Crystal, Case, Method, Remark, C_Q(²H) [MHz], Quadrupolar asymmetry parameter ηQ
"amorphous mixed oxide of indium, gallium and zinc in the atomic proportions 1:2:1", "H atom (neighbours Ga at 1.64 Å (which has 3 O), In at 2.35 Å (4 O); nearest O at 2.76 and 2.80 Å) at an O vacancy holding one H (charge +1; as H on metal; the missing O was bonded to 2 In and 1 Ga; nearest metals Ga at 1.9 Å, In at 2.3 Å, In at 2.3 Å, Zn at 3.0 Å and In at 3.7 Å)", LAK on r²SCAN geometries, "such values missed their lab check, which had only other elements; a learned potential made the glass", 0.062, 0.29
amorphous In-Ga-Zn oxide (In:Ga:Zn = 1:1:2), "H atom (neighbours Ga at 1.63 Å (which has 3 O), Zn at 1.89 Å (3 O); nearest O at 2.64 and 2.74 Å) at an O vacancy holding one H (charge +1; as H on metal; the missing O was bonded to 1 In, 1 Ga and 2 Zn; nearest metals Ga at 1.8 Å, Zn at 2.2 Å, In at 2.5 Å, Zn at 2.9 Å and Ga at 3.2 Å)", LAK on r²SCAN geometries, "such values missed their lab check, which had only other elements; a learned potential made the glass", 0.071, 0.28
"amorphous mixed oxide of indium, gallium and zinc in the atomic proportions 1:3:2", "H atom (neighbours Ga at 1.58 Å (which has 4 O), Zn at 2.08 Å (4 O); nearest O at 2.70 and 2.70 Å) at an O vacancy with one H 3.6 Å away (charge -1; as H on metal; the missing O was bonded to 1 Ga and 3 Zn; the metals nearest to the vacant site are Zn at 1.2 Å, Ga at 1.6 Å, Zn at 2.4 Å, Ga at 3.0 Å and Ga at 3.5 Å)", HSE06 on r²SCAN geometries, "such values missed their lab check, which had only other elements; a learned potential made the glass; metals trap two of the electrons, and in HSE06 such forms are almost never as stable as charge +1", 0.079, 0.10
a-GaZnO (Ga:Zn = 1:2), "H atom (of a hydroxyl; nearest O at 0.969 and 2.35 Å; its O has Zn at 1.94 Å (which has 4 O), Zn at 2.05 Å (4 O), Zn at 2.25 Å (3 O)) at interstitial H (charge -1; as a hydroxyl; nearest metals Zn at 2.3 Å, Zn at 2.4 Å, Zn at 2.4 Å, Zn at 2.7 Å and Ga at 2.9 Å)", r2SCAN meta-GGA, "such values missed their lab check, which had only other elements; a learned potential made the glass; it may ionize in a larger cell; metals trap two of the electrons, and in HSE06 such forms are almost never as stable as charge +1; includes a lasting rearrangement of the glass", 0.291, 0.05